Simulation summary

DFT (r2SCAN) predicts that an aluminum substitutional on lead in β-PbO2 (substituted fraction x = 1/8) has a substitutional energy of -3.25 eV. N12 gives Sb substituting for Se (8-fold site) in ZrSe2 [P4/nmm] (1 in 16) (remark: doubtful: it relaxed to a cell whose proportions differ from the given one's by over 8%) a substitutional energy of 1.25 eV. DFT (LDA) gives a hafnium substitutional on tantalum (site 1 of 2) in 4Hc-TaSe2 (substituted fraction x = 1/16) (remark: doubtful: it includes the strain energy of another functional's geometry) a substitutional energy of -0.81 eV. r2SCAN+SOC predicts that a potassium substitutional on barium in tetragonal barium magnesium silicide BaMg2Si2 [I4/mmm] (substituted fraction x = 1/5) has a substitutional energy of 1.32 eV.